monoclinic KVO2(SO4)·3H2O (P21) was studied in r2SCAN+rVV10, where its net magnetic moment equals 0.0 μB/atom.

triclinic Hf12O23 (P1) was studied in SCAN, where its volume equals 14 Å³/atom.

Within HSE, Rb2Ba6CuTa3Nb6O30 (P2/m) is found to have a calculated band gap of 2.4 eV.

Within r2SCAN+rVV10, monoclinic Li2HgS2 (C2/m) is found to have a density of 4.73 g/cm³, an energy above competing phases of 24 meV/atom and a cohesive energy of 3.01 eV/atom.

a (112)-oriented monoclinic RbSiF5 surface (C2) was studied in r2SCAN+rVV10, where its surface energy equals 0.1 J/m2.

Within HSE, monoclinic ZnAl2SiN4 (Pc) is found to have a calculated least direct gap of 5.08 eV, a density of 4.09 g/cm³ and an energy above competing phases of 14 meV/atom.

Within G0W0 with spin-orbit coupling, triclinic Bi2TiTeO8 (P-1) is found to have a calculated band gap of 3.5 eV.

Within r2SCAN+rVV10, triclinic MgNiIn4Al4F30 (P-1) is found to have a shear modulus of 38 GPa and a Young's modulus of 88 GPa.

a (10-11)-oriented apatite-type Gd5Si3O12N surface was studied in r²SCAN, where its surface energy equals 1.3 J/m2.

Ta3Re (Fm-3m) was studied in GGA-PBEsol, where its density equals 18.22 g/cm³, its energy above competing phases equals 36 meV/atom and its states at Fermi level equals 0.75 per eV per atom.

Within r²SCAN, tetragonal Hf2Au2H (P-4m2) is found to have a volume of 16 Å³/atom.

trigonal SrPa2O6 (P-31m) was studied in r²SCAN, where its formation energy equals -3.7 eV/atom.